Task: estimate the Boltzmann equation in r²SCAN+rVV10 result for PtGeSe (Pca2<sub>1</sub>, orthorhombic).
Answer: share of the lattice thermal conductivity that is tunnelling between modes at 300 K by the Boltzmann equation in r2SCAN 0.40 %, ratio of the best direction's lattice thermal conductivity to the worst's at 300 K by the Boltzmann equation in r2SCAN 1.36, lattice thermal conductivity in its worst direction at 300 K by the Boltzmann equation in r2SCAN 14.14 W/(m K), mean width of the phonons, as a share of their frequency, at 300 K by the Boltzmann equation in r2SCAN 0.29 % and mean lattice thermal conductivity at 300 K by the Boltzmann equation in r2SCAN 16.97 W/(m K)

Q: What does Boltzmann equation in r²SCAN+rVV10 give for LaHI2 (P63/mmc)?
A: The share of the lattice thermal conductivity that is tunnelling between modes at 300 K by the Boltzmann equation in r2SCAN is 0.62 %, the ratio of the best direction's lattice thermal conductivity to the worst's at 300 K by the Boltzmann equation in r2SCAN is 6.53, the lattice thermal conductivity in r2SCAN with dispersion forces at 300 K in the worst direction is 1.14 W/(m K), the mean width of the phonons, as a share of their frequency, in r2SCAN with dispersion forces at 300 K is 1.3 % and the mean lattice thermal conductivity at 300 K by the Boltzmann equation in r2SCAN is 5.34 W/(m K).

Q: What does Boltzmann equation in r²SCAN+rVV10 give for Ga<sub>4</sub>SiSb<sub>2</sub>Te (I-42m, tetragonal)?
A: The share of the lattice thermal conductivity that is tunnelling between modes at 300 K by the Boltzmann equation in r2SCAN is 0.74 %, the ratio of the best direction's lattice thermal conductivity to the worst's at 300 K by the Boltzmann equation in r2SCAN is 1.14, the lattice thermal conductivity in its worst direction at 300 K by the Boltzmann equation in r2SCAN is 11.92 W/(m K), the mean width of the phonons, as a share of their frequency, at 300 K by the Boltzmann equation in r2SCAN is 0.64 % and the mean lattice thermal conductivity at 300 K by the Boltzmann equation in r2SCAN is 13.05 W/(m K).

Q: What does Boltzmann equation in r²SCAN give for wolframite InNbO<sub>4</sub>?
A: The share of the lattice thermal conductivity that is tunnelling between modes at 300 K by the Boltzmann equation in r2SCAN is 3.95 %, the ratio of the best direction's lattice thermal conductivity to the worst's at 300 K by the Boltzmann equation in r2SCAN is 1.81, the lattice thermal conductivity in r2SCAN at 300 K in the worst direction is 6.83 W/(m K), the mean width of the phonons, as a share of their frequency, at 300 K by the Boltzmann equation in r2SCAN is 1.73 % and the mean lattice thermal conductivity at 300 K by the Boltzmann equation in r2SCAN is 9.77 W/(m K).

Q: What does Boltzmann equation in r²SCAN+rVV10 give for HfS<sub>3</sub> (P2<sub>1</sub>/m, monoclinic)?
A: The share of the lattice thermal conductivity that is tunnelling between modes at 300 K by the Boltzmann equation in r2SCAN is 0.75 %, the ratio of the best direction's lattice thermal conductivity to the worst's at 300 K by the Boltzmann equation in r2SCAN is 14.95, the lattice thermal conductivity in its worst direction at 300 K by the Boltzmann equation in r2SCAN is 1.63 W/(m K), the mean width of the phonons, as a share of their frequency, at 300 K by the Boltzmann equation in r2SCAN is 1.27 % and the mean lattice thermal conductivity in r2SCAN with dispersion forces at 300 K is 12.4 W/(m K).

Task: estimate the Boltzmann equation in r²SCAN result for 2H-LiNbS<sub>2</sub> (P6<sub>3</sub>/mmc, hexagonal).
Answer: share of the lattice thermal conductivity that is tunnelling between modes at 300 K by the Boltzmann equation in r2SCAN 1.00 %, ratio of the best direction's lattice thermal conductivity to the worst's at 300 K by the Boltzmann equation in r2SCAN 7.48, lattice thermal conductivity in r2SCAN at 300 K in the worst direction 2.58 W/(m K), mean width of the phonons, as a share of their frequency, at 300 K by the Boltzmann equation in r2SCAN 1.40 % and mean lattice thermal conductivity at 300 K by the Boltzmann equation in r2SCAN 13.71 W/(m K)

Task: estimate the Boltzmann equation in r²SCAN+rVV10 result for PdTeCl<sub>2</sub> (P-1, triclinic).
Answer: share of the lattice thermal conductivity that is tunnelling between modes at 300 K by the Boltzmann equation in r2SCAN 5.00 %, ratio of the best direction's lattice thermal conductivity to the worst's at 300 K by the Boltzmann equation in r2SCAN 4.25, lattice thermal conductivity in r2SCAN with dispersion forces at 300 K in the worst direction 0.88 W/(m K), mean width of the phonons, as a share of their frequency, in r2SCAN with dispersion forces at 300 K 1.9 % and mean lattice thermal conductivity at 300 K by the Boltzmann equation in r2SCAN 2.15 W/(m K)

Q: What does Boltzmann equation in r²SCAN give for wurtz-stannite Cu<sub>2</sub>ZnSiS<sub>4</sub>?
A: The share of the lattice thermal conductivity that is tunnelling between modes at 300 K by the Boltzmann equation in r2SCAN is 2.09 %, the ratio of the best direction's lattice thermal conductivity to the worst's at 300 K by the Boltzmann equation in r2SCAN is 1.30, the lattice thermal conductivity in its worst direction at 300 K by the Boltzmann equation in r2SCAN is 6.57 W/(m K), the mean width of the phonons, as a share of their frequency, at 300 K by the Boltzmann equation in r2SCAN is 2.32 % and the mean lattice thermal conductivity in r2SCAN at 300 K is 7.64 W/(m K).